First-principles data

According to DFT (PBEsol), AlGaInP$_4$Sb in #6 (remark: doubtful: the cell and its end members may not have kept one structure) has an energy of mixing from InGaAl2P4 and InGaSb2P4 in the Amm2 structure of 81.52 meV/atom.